Computed values

Task: estimate the PBEsol result for MoSi (Pnma).
Answer: formation energy from the elements -0.31 eV atom⁻¹

Task: estimate the r2SCAN result for BaCo2GaAs (Cmme) (2 + 2 superlattice) (remark: doubtful: it includes the strain energy of another functional's geometry).
Answer: formation energy from the elements -0.39 eV atom⁻¹

Task: estimate the SevenNet-l3i5 (machine-learned potential) result for TaNbZn4Tl2 (P4/mmm) (1 + 1 superlattice).
Answer: formation energy from the elements 0.17 eV atom⁻¹

Q: What does WC give for Mg2SnSiN4 (Cm) (1 + 1 superlattice) (remark: doubtful: it includes the strain energy of another functional's geometry)?
A: The formation energy from the elements is -0.84 eV atom⁻¹.